Simulation summary

Task: estimate the WC result for Sn7Au2Ni4 in C2/m (remark: doubtful: it includes the strain energy of another functional's geometry).
Answer: energy of formation -0.15 eV per atom

Q: What does r²SCAN give for Cu3AgRhNi in I4/mmm?
A: The density of states within about 0.4 eV of the Fermi level is 0.809 states/eV per atom, the spin polarisation near the Fermi level is -51.64 %, the largest spin moment on one atom is 0.795 μB and the energy of mixing from Rh2AgCu3 and Ni2AgCu3 in the P4/mmm structure is 0.925 meV/atom.

Q: What does HSE give for a (100) thin film of Co2Ge (about 7 Å thick)?
A: The theoretical band gap is 0.00 eV.

Q: What does GGA-PBEsol give for Mg on the Cu site (next to 3 Ag and 9 Cu) in CuAgCo2 in P3m1 (11.1% Mg)?
A: The lattice constant a is 2.606 Å, the lattice constant c is 25.45 Å, the mean distance from the doped site to its 12 nearest neighbours is 2.650 Å and the change in volume per atom is 1.187 %.

Q: What does r2SCAN+D3(BJ) give for a BiSn2Au6(001) slab in C2/c (14.0 Å film)?
A: The density of states within about 0.2 eV of the Fermi level is 0.331 states/eV per atom.

Q: What does PBEsol+D3(BJ) give for the (001) surface of CuP2 in P21/c (3.4 Å film) (remark: doubtful: it includes the strain energy of another functional's geometry)?
A: The surface energy is 1.44 J/m².

Task: estimate the SCAN+rVV10 result for Ge on the Al site in Al2Pt4ScY in P-6m2 (1 in 8).
Answer: density of states within about 0.4 eV of the Fermi level 0.463 states/eV per atom

Task: estimate the r2SCAN+rVV10 result for a neutral Sc vacancy in ScNiAl in P31m (27-atom cell, from the pure elements).
Answer: defect formation energy 3.45 eV

Q: What does HISS give for a (001) thin film of AlCu2 (about 11 Å thick, with Ag for the outermost Al)?
A: The work function is 4.07 eV.

Task: estimate the DFT-LDA result for InMnV6 in Pm-3.
Answer: density of states within about 0.4 eV of the Fermi level 1.010 states/eV per atom

Task: estimate the vdW-DF2 result for the (11-20) surface of ScAgSn in P-6m2 (9.3 Å film).
Answer: surface energy 0.70 J/m²

Task: estimate the TM result for a (110) thin film of NbTiO4 (about 7 Å thick ({100} on the underlying tetragonal axes)).
Answer: work function 4.34 eV

Q: What does rigid-ion Morse (force field) give for LiNbO3-type ZnSnO3 in R3c?
A: The bulk modulus is 180 GPa.

Q: What does AM05 give for Cd on the Mg site (next to 1 Mg, 9 Ni, 3 Rh and 3 Y) in Ni7RhYMg3 in Cm (1 in 9) (remark: doubtful: it includes the strain energy of another functional's geometry)?
A: The substitution energy is 0.42 eV.

Q: What does HSE give for the neutral Si vacancy in a sheet of Hf2SiAsTe2 (54-atom cell) (remark: doubtful)?
A: The density of states within about 0.4 eV of the Fermi level is 0.188 states/eV per atom.

Q: What does mBEEF give for six-layer hexagonal RuBaO3 (remark: doubtful: it includes the strain energy of another functional's geometry)?
A: The energy of formation is -2.02 eV per atom.